DFT results

At the r²SCAN level, ordered Cd0.8Hg0.2O (100) [#12] (9.6 Å slab) shows a work function of 4.97 eV.

At the SG4 level, BaTl2MoWO8 [R3m] shows an average volume per atom of 17.9 Å³ per atom.

According to HSE06, NbMoAs3 [Cm] (remark: doubtful: it includes the strain energy of another functional's geometry) has a ΔH_mix relative to Mo2As3 (C2/m) and Nb2As3 (C2/m) of 4.397 meV atom⁻¹.

At the PBEsol level, RhCaSb2 (100) [#129] (10.8 Å slab) shows a work function of 4.06 eV.

According to LDA, a neutral Te-on-Sb antisite in a sheet of SnBiSbTe4 (28-atom cell) (remark: doubtful: the moment doesn't fit the electron count, so bands are partly filled on this k-mesh) has a total magnetization of the cell of 0.540 μB and a highest spin moment of any atom of 0.174 μB.

According to rev-vdW-DF2, the (101) surface of Li2GeF6 [P42/mnm] (8.1 Å film) (remark: doubtful: it includes the strain energy of another functional's geometry) has a γ_surf of 0.43 J/m2.

At the r²SCAN level, a neutral V_Pd center in Al3Pd [#62] (calculated in a cell of 32 atoms) shows an electronic density of states near the Fermi level (within about 0.4 eV) of 0.285 states/eV per atom.

At the PBEsol level, a neutral V_In center (site 2 of 2) in diindium trisulfide [#70] (supercell of 40 atoms, under sulfur-rich conditions) shows a formation energy E_f of 3.30 eV.